Computed values

compound	space group	system	theory	remark	result
trigonal ordered Hg0.25Cd0.75S0.875Se0.125	P3m1, No. 156	-	r²SCAN	-	electron effective mass 0.10 m_0
orthorhombic Al8N7As	Fmm2, No. 42	-	r²SCAN	doubtful	orientationally averaged effective hole mass (harmonic average) 0.672 m_0
tetragonal Cu8Ni2RuCo	I4/mmm, No. 139	-	MACE-MPA-0 (machine-learned potential)	without LO-TO splitting	ω_max(Γ) 247 cm-1
MgLa2GeO6	R-3	-3% biaxial strain in the (0001) plane	r²SCAN	-	electron effective mass 1.05 m_0
GaAl3Sb4	P-43m	-	HSE06@PBE	-	calculated E_g^dir 1.278 eV
orthorhombic NiPt4Fe5	Pmmm, No. 47	-	PBEsol	-	electronic density of states near the Fermi level (within about 0.2 eV) 0.648 states/eV per atom; spin polarisation in the vicinity of the Fermi level -35.07 %; largest atomic spin magnetic moment 2.879 Bohr magnetons
triclinic Bi2SnIn5AsTe	P1, No. 1	-	MACE-MPA-0 (machine-learned potential)	-	K_0 34 GPa
monoclinic SnAuAgO2	C2/c, No. 15	in the AgAuPbO2 lattice	r²SCAN	-	Hill-averaged shear modulus G_H 17.12 GPa; E_VRH 45.49 GPa; Poisson's ratio (Voigt–Reuss–Hill average) 0.329; aggregate compressional wave velocity V_P 2.818 km s⁻¹; v_t (polycrystal) 1.424 km s⁻¹
tetragonal AuCs5O2Se	P4/mmm, No. 123	-	LDA	without LO-TO splitting	ω_max(Γ) 606 cm-1
monoclinic C4Cl6	C2/m, No. 12	6 GPa	DD-RSH-CAM	-	calculated E_g^dir 6.763 eV
CdGeI4	C2/m	-	LDA	doubtful: it includes the strain energy of another functional's geometry	enthalpy of formation -0.77 eV per atom
α-nitrogen	Pa-3, No. 205	uniaxial strain ε = -2.4% along [110]	rev-vdW-DF2	doubtful	orientationally averaged effective hole mass (harmonic average) 6.702 m_0